Crystal & Symmetry & Method & Remark & Top optical phonon [cm⁻¹] \\
\hline
ordered Sb$_{2}$Se$_{1.5}$Te$_{1.5}$ & C2/m & MACE-MPA-0 (machine-learned potential) & without LO-TO splitting & 183 \\